{"compound": "Ba2CdCl6", "space_group": "P-62m", "method": "r²SCAN, of the electrons alone, at long wavelengths", "birefringence": 0.019, "refractive index": 1.880}
{"compound": "ordered In2Ge0.5Si0.5S2", "space_group": "P2_1/m", "method": "a calculation of effective masses (r²SCAN on HSE06's structure, without spin-orbit coupling)", "hole mass in the lightest direction [mₑ]": 0.17, "hole mass in the heaviest direction [mₑ]": 19.16, "holes' distance to the next band at their edge [eV]": 0.07, "electrons' least distance to the next band, among the states near their edge [eV]": 0.25, "holes' least distance to the next band, among the states near their edge [eV]": 0.00, "distance from the electrons' edge to the other spin's [eV]": 0.00}
{"compound": "Na2HgI4", "space_group": "P-4m2", "method": "HSE06", "net moment [μB/atom]": 0.00}
{"compound": "Mg2PoI2", "space_group": "R-3m", "method": "DD-RSH-CAM with spin-orbit coupling", "theoretical band gap [eV]": 1.31}
{"compound": "ZrSeS2", "space_group": "P21/m", "method": "r²SCAN, of the electrons alone", "birefringence": 0.622, "refractive index": 2.864}
{"compound": "Nb6PtAl", "space_group": "Pm-3", "method": "r2SCAN", "remark": "the magnetic order is undecided", "largest atomic moment [μB]": 0.07, "magnetisation [T]": 0.07, "size of the spin polarisation at Fermi level [%]": 20, "lead of parallel spins over the best other order [meV per magnetic atom]": 1}
{"compound": "Sn2SbSF5", "space_group": "Pm", "method": "r²SCAN with independent particles and HSE06's gap", "electronic permittivity by independent particles": 3.98, "Abbe number": 11.3, "spread of the onset of absorption between polarisations [eV]": 0.67, "limiting solar efficiency of a film 500 nm thick [%]": 6.1, "absorption coefficient at 589 nm [per μm]": 0.00}
{"compound": "Y3IrI2Br", "space_group": "P21/m", "method": "r²SCAN+rVV10", "net moment [μB/atom]": 0.00}
{"compound": "PdCu4Ga2", "space_group": "R-3m", "method": "PBEsol", "volume [Å³/atom]": 12.7}
{"compound": "bismuth(III) sulfide", "space_group": "P-3m1", "experiment": "Bi2S3 (bismuthinite, Pnma): density = 6.8 g/cm³ (specific gravity of mineral)", "method": "r²SCAN+D4", "density [g/cm³]": 6.40, "energy above competing phases [meV/atom]": 33}
{"compound": "Y3GePo2", "space_group": "P-3m1", "method": "phonons alone in r²SCAN, at 300 K", "mean free path of electrons at 300 K in r2SCAN [nm]": 6.8}
{"compound": "Pt3CuGa8", "space_group": "Pm-3m", "method": "r2SCAN", "volume [Å³/atom]": 17.0}